DFT results

(001) TaCo4Ni15 surface (P4/mmm)
functional: r²SCAN
adsorption energy of H2O by r2SCAN: -0.53 eV

(01-12) Ca3TeO6 surface (R-3)
functional: r²SCAN
adsorption energy of H2O by r2SCAN: -1.72 eV

(010) YAgAl2 surface (Cmcm), slab: large
functional: r²SCAN
adsorption energy of H2O by r2SCAN: -0.77 eV
adsorption energy of NH3 by r2SCAN: -0.95 eV
adsorption energy of H2O less that of NH3 by r2SCAN: 0.188 eV

Mn2Co3Si (P-3m1), (10-12) surface, slab: large
functional: r²SCAN
adsorption energy of H2O by r2SCAN: -0.48 eV
adsorption energy of NH3 by r2SCAN: -0.82 eV
adsorption energy of H2O less that of NH3 by r2SCAN: 0.339 eV

LuNiRu (Imma)
functional: r²SCAN
adsorption energy of H2O by r2SCAN: -1.14 eV
adsorption energy of NH3 by r2SCAN: -1.16 eV
adsorption energy of H2O less that of NH3 by r2SCAN: 0.018 eV

(111) Ag surface
functional: r²SCAN
adsorption energy of H2O by r2SCAN: -0.23 eV
adsorption energy of NH3 by r2SCAN: -0.38 eV
adsorption energy of H2O less that of NH3 by r2SCAN: 0.15 eV

Ca3Ni4Ga4 (I-43m), (211) surface
functional: r²SCAN
adsorption energy of H2O by r2SCAN: -0.87 eV
adsorption energy of NH3 by r2SCAN: -0.92 eV
adsorption energy of H2O less that of NH3 by r2SCAN: 0.053 eV